Computed values

Q: What does r2SCAN meta-GGA give for a pair of substitutional titanium atoms on the Ir sublattice of iridium (Fm-3m) (108-site supercell)?
A: The Ti-Ti distance (in the most stable configuration found) is 3.81 Å.

Q: What does rev-vdW-DF2 give for AlI2 adsorbed on the Al/Ir termination of IrAl(110) (remark: this method missed its lab check; some starts fell apart, so it may be short-lived)?
A: The formation energy (against Al(s), HI(g) and H2(g)) is -4.20 eV.

Task: estimate the HSE06 on r2SCAN+rVV10 geometries result for monoclinic (P21/c) HfO2 with V on 3.12% of cation sites and N on 1.56% of anion sites (stress-free, one quasi-random Hf31VO63N cell) (remark: not checked against measurements).
Answer: highest filled level relative to the polar Pca21 phase's (aligned at the anions) -0.08 eV and lowest empty level relative to the polar Pca21 phase's (aligned at the anions) 0.04 eV

Task: estimate the r2SCAN+rVV10 result for one Ca atom on suspended single-layer 1H-WS2 with two vertically aligned S vacancies, one per face (where it lands).
Answer: Bader charge of Ca 1.47 e, Hirshfeld moment of Ca 0.00 μB, net spin moment 0 μB, shortest Ca-S distance 2.96 Å and shortest Ca-W distance 3.03 Å

Task: estimate the r2SCAN meta-GGA result for oxygen vacancy in W(110)/amorphous HfO2/W(110) capacitor stack (5.8 Å from the electrode's outer plane at interface 1, in the amorphous HfO2, at a site bonded to 4 Hf, 8.8×10¹³ per cm²) (remark: one site in one model; not checked against measurements).
Answer: formation energy at the electrode's Fermi level (against O2 molecules) 6.02 eV, scavenging energy to move this site's O into the electrode (negative if favourable) (between the electrode's inner atoms) 6.20 eV and energy to move this site's O to the nearer interface (negative if favourable) 1.52 eV

Task: estimate the DD-PBE0 result for a substitutional nitrogen impurity (N_O) in low-density (5.24 g cm⁻³) amorphous InGaZnO4 (at an O site originally bonded to Ga at 1.81 Å, Ga at 1.86 Å, Zn at 2.00 Å, Fermi level at the conduction band minimum, against ½N2 and ½O2) (remark: a learned potential made the glass; not checked against measurements, and a related check on crystals missed; a single hole may be bound too weakly; one site in one model).
Answer: formation energy (charge 0) 4.57 eV

Q: What does r2SCAN meta-GGA give for ZrNiGa (P-62m) (remark: not checked against measurements; the phonons aren't converged; the lattice has imaginary phonons at 295 K in one or more functionals)?
A: The product ρλ of resistivity and mean free path (constant mean free path, along a) is 223 ×10⁻¹⁶ Ω m², the product ρλ of resistivity and mean free path (constant mean free path, along c) is 9.07 ×10⁻¹⁶ Ω m² and the product ρλ of resistivity and mean free path (constant mean free path, averaged over directions) is 25.2 ×10⁻¹⁶ Ω m².

Q: What does r2SCAN+rVV10 give for w-ZnO:Be with Be at 33.3% of cation sites (stress-free, one quasi-random Zn32Be16O48 cell, uniform polarization reversal through the layered hexagonal structure)?
A: The volume per cation site (at the transition state) is 20.10 Å³, the c/a ratio (at the transition state) is 1.487 and the calculated band gap (at the transition state) is 2.38 eV.

Q: What does rev-vdW-DF2 give for the reaction Ni(CH3CH(CH2)CH3)Cl* → NiCl* + CH3CH(CH2)CH3* on Al/Ni-terminated NiAl(110) (remark: this method puts whole depositions too far uphill)?
A: The reaction energy (each species adsorbed separately) is 0.48 eV.

Task: estimate the r2SCAN-D4//ωB97M-V result for the gas-phase reaction Mo(O)Et4 → Mo(O)HEt3 + C2H4 (remark: not checked against measurements).
Answer: activation enthalpy at 298 K (one step) 91.3 kJ/mol

Q: What does r2SCAN meta-GGA give for a Ga atom (bonded to 4 O; to 5 O without the defect; 2.44 Å from the defect) at an O vacancy (charge +2; the missing O was bonded to 4 Ga; nearest metals Ga at 1.9 Å, Ga at 2.1 Å, Ga at 2.4 Å, Ga at 2.6 Å and Ga at 3.1 Å) in non-crystalline Ga2O3 (remark: not checked against measurements; a learned potential made the glass; without the cell's charged background, about 0.2 eV higher per unit of positive charge; with the core hole its sign may differ)?
A: The initial-state Ga 1s binding-energy shift (relative to its element's mean in the defect-free film) is 0.25 eV and the initial-state Ga 1s binding-energy shift (relative to the same atom without the defect) is 0.34 eV.

Task: estimate the B3LYP-D4/C-PCM with 12 explicit outer waters result for aqueous [MnF(H2O)5]⁺ (octahedral, sextet).
Answer: mean bond length from Mn to F 2.077 Å, mean bond length from Mn to water 2.257 Å, number of hydrogen bonds donated to the outer waters 10 and number of hydrogen bonds accepted from the outer waters 6

Q: What does LAK on r2SCAN geometries give for a Ga atom (bonded to 4 O; 3.43 Å from the defect) at an O vacancy (charge 0; the missing O was bonded to 3 Ga; nearest metals Ga at 1.4 Å, Ga at 1.5 Å, Ga at 2.3 Å, Ga at 2.7 Å and Ga at 3.4 Å) in amorphous In-Ga oxide (In:Ga = 1:5) (remark: such values missed their lab check; a learned potential made the glass; includes a lasting rearrangement of the glass)?
A: The quadrupole coupling C_Q of ⁷¹Ga is 17.7 MHz.

Task: estimate the transition-state theory on ωB97M-V//r2SCAN+rVV10 result for the reaction [C2H2N3]* + HfCl4 → Cl* + [C2H2N3]HfCl3 at a full inhibitor layer of 1,2,4-triazole (bound by triazole + NH2* → C2H2N3* + NH3; 3.4 per nm²), less one molecule per cell, on NH2/NH-terminated amorphous Si3N4 (4.3 NH2/nm², 4.3 NH/nm²) (1.16 nm² cell, gas at 10 Pa) (remark: not checked against measurements; from a constrained structure, not a true saddle; its edge-sharing tetrahedra may be unusually reactive; one patch of a glass that a learned potential made; the slab has a lower form; with estimated vibrations).
Answer: Arrhenius activation energy of the reaction from the adsorbed state (250 °C) 2.31 eV, log10 of the rate constant of the reaction from the adsorbed state in s⁻¹ (250 °C) -9.1, log10 of the reverse rate constant in s⁻¹ (250 °C) 5.3 and log10 of the reaction probability per collision (250 °C) -4.4

Task: estimate the transition-state theory on r2SCAN+rVV10 result for H2O adsorbed on a full inhibitor layer of ethanol (bound by EtOH + OH* → C2H5O* + H2O; 4.1 per nm²) on amorphous TiO2 with 4.1 OH/nm² (1.46 nm² cell) (remark: this method missed its lab check on layers' densities and losses; one patch of a glass that a learned potential made).
Answer: Arrhenius activation energy of molecular desorption (250 °C) 0.77 eV, log10 of the prefactor of molecular desorption in s⁻¹ (250 °C) 16.7, log10 of the rate constant of molecular desorption in s⁻¹ (150 °C) 7.5, log10 of the rate constant of molecular desorption in s⁻¹ (250 °C) 9.3, log10 of the rate constant of molecular desorption in s⁻¹ (350 °C) 10.4 and log10 of the rate constant of molecular desorption in s⁻¹ (450 °C) 11.3

Task: estimate the r2SCAN ΔSCF on r2SCAN+rVV10 geometries result for a surface O atom (bonded to 2 Si; 1.9 Å below the surface's top heavy atom; one of 20 alike) of α-cristobalite SiO2(101) with a surface NH2 density of 4.9 nm⁻² (remark: its lab check passed, but had no case like this; one of several forms of this termination; the surface is metastable, as it has a lower form).
Answer: core-level O 1s binding energy (from the vacuum level, calibrated to one measured line) 536.37 eV, core-level O 1s binding-energy shift (relative to the substrate's own line) 0.02 eV, initial-state part of the O 1s shift (relative to the substrate's own line) -0.02 eV and final-state (screening) part of the O 1s shift (relative to the substrate's own line) 0.04 eV